Calculated properties

TASK run on NiFe3 [P6_3/mmc, #194], at 8 GPa finished: density of electronic states g(E) within roughly 0.2 eV on either side of the Fermi level = 0.984 states/eV per atom, spin polarisation of the electronic states near the Fermi level = -76.41 %, maximum local spin moment = 2.696 μ_B
DFT-PBEsol run on Au3Pd3Mn2 [Pmmm, #47] finished: density of electronic states g(E) within roughly 0.2 eV on either side of the Fermi level = 0.211 states/eV per atom, spin polarisation of the electronic states near the Fermi level = 58.87 %, G_VRH = 65.14 GPa, Young's modulus (Voigt–Reuss–Hill average) = 173.9 GPa, maximum local spin moment = 4.084 μ_B, Poisson's ratio νH in the Hill approximation = 0.335
DFT (LDA) run on Al3Co4Nb2 [P-3m1, #164] finished: density of electronic states g(E) within roughly 0.2 eV on either side of the Fermi level = 0.941 states/eV per atom, spin polarisation of the electronic states near the Fermi level = -3.43 %, maximum local spin moment = 0.512 μ_B
DFT-PBEsol run on Ni7Fe2 [P-62m, #189], -2.4% biaxial strain in the (10-10) plane finished: density of electronic states g(E) within roughly 0.2 eV on either side of the Fermi level = 0.917 states/eV per atom, spin polarisation of the electronic states near the Fermi level = -52.01 %, maximum local spin moment = 2.576 μ_B, E_strained − E_unstrained = 16.67 meV/atom, average in-plane stress (σxx + σyy)/2 (tensile > 0) = -10.94 GPa
DFT-PBEsol run on Ni2TaZn [P4/mmm, #123], on the lattice of MgTaNi2 finished: density of electronic states g(E) within roughly 0.2 eV on either side of the Fermi level = 0.930 states/eV per atom, ⟨vF⟩ = 3.058 10⁵ m/s
DFT (LDA) run on 1T-HfTe2, -1.6% uniaxial strain along [11-20] finished: density of electronic states g(E) within roughly 0.2 eV on either side of the Fermi level = 0.294 states/eV per atom, ⟨vF⟩ = 4.542 10⁵ m/s, E_strained − E_unstrained = 1.858 meV/atom, uniaxial tensile stress (negative in compression) = -1.323 GPa
r2SCAN-L run on CuNiMg2 [Fm-3m, #225] finished: density of electronic states g(E) within roughly 0.2 eV on either side of the Fermi level = 0.428 states/eV per atom, ⟨vF⟩ = 7.683 10⁵ m/s
LAK run on Al2CuAg2 [I4/mmm, #139], on the lattice of Ag2CuIn2 finished: density of electronic states g(E) within roughly 0.2 eV on either side of the Fermi level = 0.324 states/eV per atom
DFT-PBEsol run on PbSb3 [R-3m] finished: density of electronic states g(E) within roughly 0.2 eV on either side of the Fermi level = 0.313 states/eV per atom
mBEEF run on ZnRu4Ni2Hf [Amm2, #38] finished: density of electronic states g(E) within roughly 0.2 eV on either side of the Fermi level = 0.879 states/eV per atom
DFT-r2SCAN run on Ga2Ag2ScSr [P-3m1, #164] finished: density of electronic states g(E) within roughly 0.2 eV on either side of the Fermi level = 0.466 states/eV per atom, G_VRH = 35.47 GPa, Young's modulus (Voigt–Reuss–Hill average) = 89.42 GPa, single-crystal elastic constant C11 = 148.5 GPa, single-crystal elastic constant C12 = 52.77 GPa, single-crystal elastic constant C13 = 22.74 GPa
TM run on Ni2Mg2Si3 [C2/m, #12], +1% uniaxial strain along [100] finished: density of electronic states g(E) within roughly 0.2 eV on either side of the Fermi level = 0.299 states/eV per atom